PBEsol+U gives monoclinic Mn3Cd2O8 (C2/m, no. 12) a largest local magnetic moment (spin contribution) of 2.923 Bohr magnetons.
DFT-LDA predicts that westerveldite (iron monoarsenide) (+1.2% isotropic strain within the (010) plane) (remark: doubtful: the smearing may have much effect on the result) has a largest local magnetic moment (spin contribution) of 0.925 Bohr magnetons. When unstrained FeAs (MnP type, Pnma) is measured, the ordered moment is 0.5 μB (for Fe, double helix magnetic order).